CH3OH on the (111) surface of molybdenum
functional: r2SCAN+rVV10//rev-vdW-DF2
remark: the same calculation in rev-vdW-DF2 missed its lab check on binding energies
adsorption Gibbs free energy ΔG_ads(T, p) at T = 200 °C and p = 10 Pa, harmonic approximation: 0.13 eV
adsorption Gibbs free energy ΔG_ads(T, p) at T = 300 °C and p = 10 Pa, harmonic approximation: 0.36 eV
adsorption Gibbs free energy ΔG_ads(T, p) at T = 400 °C and p = 10 Pa, harmonic approximation: 0.58 eV

RuCl2(CO)3 on the (0001) surface of ruthenium
functional: RPBE//rev-vdW-DF2
remark: the same calculation in rev-vdW-DF2 missed its lab check on binding energies; some starts fell apart, so it may be short-lived
adsorption Gibbs free energy ΔG_ads(T, p) at T = 200 °C and p = 10 Pa, harmonic approximation: -1.35 eV
adsorption Gibbs free energy ΔG_ads(T, p) at T = 300 °C and p = 10 Pa, harmonic approximation: -1.07 eV
adsorption Gibbs free energy ΔG_ads(T, p) at T = 400 °C and p = 10 Pa, harmonic approximation: -0.79 eV

(CH3)3CNH2 adsorbed on the (110) facet of tetragonal-phase MoSi2 terminated by molybdenum and silicon
functional: rev-vdW-DF2
remark: this method missed its lab check on binding energies
adsorption Gibbs free energy ΔG_ads(T, p) at T = 200 °C and p = 10 Pa, harmonic approximation: -0.04 eV
adsorption Gibbs free energy ΔG_ads(T, p) at T = 300 °C and p = 10 Pa, harmonic approximation: 0.22 eV
adsorption Gibbs free energy ΔG_ads(T, p) at T = 400 °C and p = 10 Pa, harmonic approximation: 0.47 eV